Calculated properties

Formula & System & Functional & Remark & Zinc-67 quadrupolar coupling C_Q [MHz] \\
\hline
a-InGaZnO4 (low density, 5.24 g/cc) & Zn atom (bonded to 5 O; 3.26 Å from the defect) at an O vacancy holding one H (charge +1; as H on metal; the missing O was bonded to 2 Ga and 2 Zn; nearest metals Ga at 1.8 Å, Ga at 1.9 Å, Zn at 2.6 Å, Zn at 3.3 Å and Zn at 3.6 Å) & HSE06 on r2SCAN geometries & such values missed their lab check; a learned potential made the glass & 9.6 \\